Q: What does CHGNet 0.3.0 (machine-learned potential) give for β-quartz silicon(IV) oxide (+2.4% shear strain between [0001] and [11-20])?
A: The energy relative to the unstrained cell is 0.544 meV/atom and the shear stress is 0.547 GPa.

Task: estimate the MEAM (force field) result for tetragonal NiFeMn2 [P4mm] (+1.5% uniaxial strain along [100]).
Answer: energy relative to the unstrained cell 1.225 meV/atom and uniaxial stress, positive in tension 2.115 GPa

Q: What does Tersoff (force field) give for rhombohedral ordered Ge0.75Si0.25 [R3m] (-1% biaxial strain in the (10-10) plane)?
A: The energy relative to the unstrained cell is 2.476 meV/atom and the mean in-plane stress, positive in tension is -1.857 GPa.

Q: What does PET-OMAD-S (machine-learned potential) give for CsBiF4 [R-3m] (+0.75% shear strain between [0001] and [1-100])?
A: The energy relative to the unstrained cell is 0.062 meV/atom and the shear stress is 0.136 GPa.